DFT results

Q: What does DFT (r2SCAN) give for BeNi₃Sc₃Si₂ [P6̄2m, hexagonal]?
A: The formation enthalpy is -0.7 eV/atom.

Task: estimate the r²SCAN+rVV10 result for AgI4Br5 [C2].
Answer: formation enthalpy -0.1 eV/atom

Task: estimate the r²SCAN+U result for CoF₆H₃ [C2/m, monoclinic].
Answer: formation enthalpy -1.8 eV/atom

Task: estimate the DFT (r2SCAN) result for B₂Co₅Mg₃ [Pbam, orthorhombic].
Answer: formation enthalpy 0.0 eV/atom